First-principles data

Within HSE12s, a Pb-on-Ga substitution in intermetallic TiRhPdGa [I-4m2] (1/8 substitution) is found to have a density of states within about 0.4 eV of the Fermi level of 0.427 states/eV per atom.

A Zr-on-Au substitution in intermetallic NbAu₂ [P6/mmm] (8.33% Zr doping) was studied in rVV10, where its density of states within about 0.4 eV of the Fermi level equals 0.693 states/eV per atom.

Within HSE12, the neutral C vacancy (4-fold site) in C₄GeSi₄Sn [Cm] (periodic cell with 30 atoms) is found to have a density of states within about 0.4 eV of the Fermi level of 0.089 states/eV per atom.

Within r²SCAN, a Ti-on-Ca substitution in intermetallic Ba₃CaPd [R-3m] (1/7 substitution) is found to have a density of states within about 0.4 eV of the Fermi level of 0.837 states/eV per atom, a spin polarisation near the Fermi level of 3.31 %, a net spin moment of the cell of 3.712 μB and a largest spin moment on one atom of 2.787 μB.